M08-SO gives Mg2CdZnTe4 (I-42m) ((001) in-plane biaxial strain of +1%) a calculated lowest direct band-gap energy E_dir of 3.529 eV.